Computed values

Formula, Space group, Case, Theory, Quadrupole coupling eQVzz/h of ⁶⁹Ga [MHz], Field-gradient asymmetry η, Net spin on the atom (in its Voronoi cell) [electrons], Net s spin on the atom (in its PAW sphere) [electrons], Net p spin on the atom (in its PAW sphere) [electrons], Net d spin on the atom (in its PAW sphere) [electrons]
wurtzite GaN, P63mc, "In on Ga's site next to Mn on Ga's site, charge -1, spin 5/2, about Cs symmetry, nucleus: Ga with 4 N at 1.90 to 1.96 Å, 3.16 Å from the atom with the most spin, mean of 2 alike", HSE06, -12.8, 0.23, 0.011, 0.002, 0.003, 0.003
monoclinic gallium oxide, -, "complex formed by a magnesium atom occupying a gallium lattice site and a zinc atom occupying a gallium lattice site, charge -1, spin 1/2, on the Ga site with 4 O at a mean 1.84 Å and the Ga site with 6 O at a mean 2.00 Å, about C1 symmetry, nucleus: Ga with 4 O at 1.83 to 1.87 Å, 3.36 Å from the atom with the most spin", HSE06, -17.8, 0.68, -0.002, -0.001, -0.002, 0.001